First-principles data

compound & functional & C–H distance in the transition state, breaking bond [angstrom] & length of the forming H-O bond in the transition state [angstrom] & imaginary frequency of the transition state (magnitude, rigid slab) [cm^-1] & net adsorbate charge at the transition state from Bader analysis [e] & ZPE difference between transition state and initial state [eV] \\
\hline
surface reaction CHCHCCHCHCHO* + O* ⟶ CHCHCCHCHCO* + OH* on the Rh(100) slab & rev-vdW-DF2 & 1.43 & 1.21 & 1439 & -1.39 & -0.11 \\